vdW-DF3-opt1 gives BiPSb₂Sn₂Zn₂ in C2, no. 5 (remark: doubtful: it includes the strain energy of another functional's geometry) an E_f of 0.0 eV/atom.
DFT-r2SCAN predicts that neutral antisite germanium on the nitrogen sublattice in antiperovskite Ca₃GeN (cell size N_atoms = 35) has a mean outward relaxation of the nearest neighbours around the defect of 0.278 Å and a largest host-atom relaxation distance of 0.279 Å.
MGGAC predicts that Mo₂SSe₂Te in Cm, no. 8 has an electron effective mass m* of 0.67 m_0.
DFT-r2SCAN gives Ga substituting for Cd in Fr2CdSe2 in Ibam (1 in 6) a lattice constant a of 7.735 Å, a b-axis length of 14.87 Å, a lattice constant c of 7.067 Å, an avg. dopant–NN distance (4 neighbors) of 2.658 Å and an atomic volume change ΔΩ/Ω0 of -0.145 %.
DFT-PBEsol predicts that B₆C₃La₂Pu in R3̄m, no. 166 (remark: not the ground state) has a crystal density of 7.089 g/cc, a mean nearest-neighbour (NN) spacing of 1.763 Å, a lattice constant a of 6.629 Å, a lattice constant c of 11.50 Å, a mean nearest-neighbour (NN) distance of plutonium for a coordination number of 6 of 2.708 Å and a mean nearest-neighbour (NN) distance of lanthanum for a coordination number of 6 of 2.686 Å.
MS1 predicts that NiSiZr (100) in Imm2, no. 44 (9.8 Å thick film) (remark: doubtful: it includes the strain energy of another functional's geometry) has an E_surf of 2.3 J/m².
MGGAC predicts that an osmium atom occupying an iron lattice site in CuAl2-type FeGe₂ (on 1 of 8 sublattice sites) has an average DOS within approximately ±0.4 eV of the Fermi level of 0.367 states/eV per atom, a spin polarization P close to the Fermi level of -8.55 %, a total spin magnetic moment of the cell of 11.75 Bohr magnetons and a largest atomic spin magnetic moment of 2.072 Bohr magnetons.
DFT-r2SCAN predicts that a bismuth atom occupying an indium lattice site in thortveitite-type In₂O₇Si₂ (on 1 of 6 sublattice sites) has a substitution energy E_sub of 1.4 eV.
DFT-PBEsol gives a (11-20) film of AsHf₄PSb₂ (approx. thickness 8 Å, Bi instead of the outermost P) a theoretical E_gap of 0.0 eV.
DFT-r2SCAN predicts that AgInLaMg (110) in F4̄3m, no. 216 (5.1 Å thick film) has an average DOS within approximately ±0.2 eV of the Fermi level of 0.995 states/eV per atom.
DFT-r2SCAN predicts that Nb₃TaZn₁₂ in P6̄m2, no. 187 has a crystal density of 8.358 g/cc, a mean nearest-neighbour (NN) spacing of 2.710 Å, a lattice constant a of 5.660 Å, a lattice constant c of 8.908 Å, a mean nearest-neighbour (NN) distance of tantalum for a coordination number of 12 of 2.841 Å and a mean nearest-neighbour (NN) distance of niobium for a coordination number of 12 of 2.843 Å.
DFT-r2SCAN predicts that a neutral Y-on-Zn antisite in YRuZn2 in I4/mmm (32-atom cell) has a mean outward relaxation of the nearest neighbours around the defect of 0.080 Å and a largest host-atom relaxation distance of 0.132 Å.
DFT-HSE06 gives Pb substituting for In (site 3 of 5) in In5N3P2 in Cm (1 in 15) a substitution energy E_sub of 1.4 eV.
DFT-PBEsol predicts that N₇Ti₄Zr₃ in R3̄m, no. 166 has a bulk elastic modulus of 280 GPa.
LAK predicts that a lead atom occupying a germanium lattice site in CaGe₂MnO₇ in C2, no. 5 (on 1 of 6 sublattice sites) (remark: doubtful: it includes the strain energy of another functional's geometry) has a substitution energy E_sub of 3.4 eV.
TASK predicts that AlGaSe₄Sr (100) in P4/nbm, no. 125 (15.3 Å thick film) has an ionization potential of 6.5 eV.